Computed values

cleavage of the WF4–H bond in gas-phase WHF4; PBE0-D3(BJ)//ωB97X-D3(BJ) (remark: not checked against measurements); 0 K bond dissociation energy 2.37 eV